Calculated properties

With r²SCAN, we obtain for the (10-11) Mg3Rh3Ge surface (R-3m) a surface energy of 1.43 J/m2.
With r²SCAN, we obtain for the (110) surface of HgIn2Te2 (Ibam) (another cut) (remark: perhaps lowered by a distortion) a surface energy of 0.15 J/m2.
With r²SCAN, we obtain for the (21-30) MnAl2Si surface (P63/mmc) a surface energy of 1.47 J/m2.
With r²SCAN, we obtain for the (301) Sr2CuTeO6 surface (I4/m) a surface energy of 1.21 J/m2.
With r²SCAN, we obtain for the (100) half-Heusler ZrIrAs surface a surface energy of 1.96 J/m2.
With r²SCAN+rVV10, we obtain for the (0001) YInSe2 surface (R-3m) a surface energy of 0.23 J/m2.
Calculations on the (170) Mn3Al2B2 surface (Cmmm) with r²SCAN yield a surface energy of 2.23 J/m2.
With r²SCAN, we obtain for the (0001) SbAs surface (R3m) a surface energy of 0.15 J/m2.